Within PBE, Fe3CoPt4Ni4 (Pmm2) (+2% uniaxial strain along [100], other dimensions held) is found to have a nearest-neighbor distance averaged over all atoms of 2.588 Å, a minimum first-shell distance around Fe of 2.515 Å and a maximum distance from Fe to its first-shell neighbors of 2.745 Å. Ni₄TiPbO₈ (F4̄3m) (lattice parameters set to Ni₄TiGeO₈ values) was studied in PBEsol, where its nearest-neighbor distance averaged over all atoms equals 1.906 Å and its average nearest-neighbor distance at the 4-coordinate Pb site equals 2.045 Å. Hg8S4Te3Se (P3m1) (on the lattice of Cd8S4Te3Se) was studied in PBE, where its nearest-neighbor distance averaged over all atoms equals 2.631 Å and its average nearest-neighbor distance at the 4-coordinate Hg site equals 2.701 Å. Within PBE, IrCo2Ni (P3m1) (+1% uniaxial strain along [1-100], other dimensions held) is found to have a nearest-neighbor distance averaged over all atoms of 2.503 Å, a minimum first-shell distance around Ir of 2.605 Å and a maximum distance from Ir to its first-shell neighbors of 2.636 Å. Within PBE, a sheet of MoHfS₄ is found to have a nearest-neighbor distance averaged over all atoms of 2.461 Å, a vertical distance between the top and bottom atoms of 3.171 Å, a cell length a of 3.334 Å, a b-axis length of 5.900 Å and an average nearest-neighbor distance at the 6-coordinate Hf site of 2.547 Å. Within PBEsol, a sheet of WReS₂Se₂ is found to have a nearest-neighbor distance averaged over all atoms of 2.425 Å, a vertical distance between the top and bottom atoms of 3.434 Å, a cell length a of 3.150 Å, a b-axis length of 5.551 Å and an average nearest-neighbor distance at the 6-coordinate W site of 2.477 Å. Within PBE+D3(BJ), zirconium nitride iodide (R3̄m) (-1.5% biaxial (0001) strain at constant perpendicular cell length) is found to have a nearest-neighbor distance averaged over all atoms of 2.450 Å, a minimum first-shell distance around N of 2.148 Å and a maximum distance from N to its first-shell neighbors of 2.174 Å. Within PBEsol, Ni8SiGe7 (Pm) (+2.4% biaxial strain in the (001) plane, other dimensions held) is found to have a nearest-neighbor distance averaged over all atoms of 2.345 Å, a minimum first-shell distance around Ni of 2.289 Å and a maximum distance from Ni to its first-shell neighbors of 2.919 Å. Ti₂S₃Te (P3m1) (lattice parameters set to Mo₂S₃Te values) was studied in PBE+D3(BJ), where its nearest-neighbor distance averaged over all atoms equals 2.461 Å and its average nearest-neighbor distance at the 6-coordinate Ti site equals 2.506 Å. BST50 (P4/mmm) (lattice parameters set to BaCaTi₂O₆ values) was studied in PBEsol, where its nearest-neighbor distance averaged over all atoms equals 2.107 Å and its average nearest-neighbor distance at the 12-coordinate Sr site equals 2.737 Å. Within PBEsol, TiPdZn₂ (P4/mmm) (+1.6% biaxial (100) strain at constant perpendicular cell length) is found to have a nearest-neighbor distance averaged over all atoms of 2.652 Å, a minimum first-shell distance around Pd of 2.616 Å and a maximum distance from Pd to its first-shell neighbors of 2.616 Å. Within PBEsol, Fe5Pt2Ni3 (P4/mmm) (+1% biaxial strain in the (001) plane, other dimensions held) is found to have a nearest-neighbor distance averaged over all atoms of 2.533 Å, a minimum first-shell distance around Pt of 2.618 Å and a maximum distance from Pt to its first-shell neighbors of 2.668 Å.